ScNi2Al3 [P6_3/mmc] by DFT (LDA) → density of states within about 0.4 eV of the Fermi level 0.437 states/eV per atom
Rh2Ni5Al7 [P2/m], neutral Al vacancy (site 1 of 4), 28-atom cell by DFT-HSE06 → density of states within about 0.4 eV of the Fermi level 0.344 states/eV per atom
LaW2Si2C [P4/mmm], Al_Si, 1 in 8 by MS0 → density of states within about 0.4 eV of the Fermi level 0.433 states/eV per atom
beta-Nb2C [P-31m], Mg substituting for Nb, 1 in 18 by r²SCAN+SOC → density of states within about 0.4 eV of the Fermi level 0.467 states/eV per atom
UPdIn [P-62m] by vdW-DF-cx → density of states within about 0.4 eV of the Fermi level 2.187 states/eV per atom, spin polarisation near the Fermi level 71.69 %, largest spin moment on one atom 2.140 μB [measured: ordered moment = 1.5 μB (ZrNiAl type, single crystal, for U, square-up +-++- structure below 8.5 K, neutron diffraction)]
Y3Ag2Si4 [C2/m], V_Y^0 (site 1 of 2), 27-atom cell by DFT-PBEsol → density of states within about 0.4 eV of the Fermi level 0.377 states/eV per atom
CaPd2O4 [I41/a], neutral Ca-on-Pd antisite, 28-atom cell by DFT-PBEsol (remark: doubtful: it relaxed to a cell whose proportions differ from the given one's by over 8%) → density of states within about 0.4 eV of the Fermi level 0.809 states/eV per atom
Cu3Au-type PdCu3, Ir_Cu, 1 in 24 by DFT-HSE06 → density of states within about 0.4 eV of the Fermi level 0.285 states/eV per atom